PBEsol+SOC run on Co₅Ni (space group P4/mmm) finished: net spin moment = 1.44 μ_B/atom
PBEsol run on HfTa₂Mo (space group P4/mmm), fixed TiTa₂Mo cell finished: bulk resistivity at room temperature = 18.6 μΩ cm
PBEsol run on MgPb₂Se₃ (space group P3̄m1), -2.4% (0001) biaxial strain finished: relative change in the (0001) interplanar spacing = 2.363 %
WC run on Ca₃Fe₂O₅ (space group Immm) finished: net spin moment = 0.61 μ_B/atom
r²SCAN run on MgY₄Ga₃ (space group P4/mmm) finished: cell length a = 5.102 Å, c-axis length = 7.236 Å, crystallographic density D_x = 5.194 g/cm^3, mean nearest-neighbor separation = 3.112 Å
PET-OMat-S (machine-learned potential) run on wolframite-type indium tantalate, -1% (001) biaxial strain finished: total energy per atom referenced to zero strain = 2.075 meV per atom, mean biaxial stress (tension positive) = -2.689 GPa
r²SCAN+rVV10 run on Rb₄RhO₄ (space group C2/m) finished: E_f = -1.33 eV per atom
r²SCAN run on GaAl₂As₂Sb (space group Imm2), +1.2% (010) biaxial strain finished: total energy per atom referenced to zero strain = 3.197 meV per atom, mean biaxial stress (tension positive) = 1.713 GPa
rVV10 run on Ta₂WSnSe₈ (space group P3m1) (remark: without LO-TO splitting) finished: highest Γ-point phonon frequency = 264 cm^-1
r²SCAN run on orthorhombic ZnSiN2 (space group Pna21) finished: calculated direct gap E_g,dir = 4.153 eV
GLLB-SC run on Ca4TeSeF4 (space group Cmmm), +3% biaxial strain in the (001) plane, other dimensions held finished: calculated direct gap E_g,dir = 4.217 eV
r²SCAN+rVV10 run on Ta₂IrAl₃ (space group P6₃/mmc) finished: calculated E_gap = 0.00 eV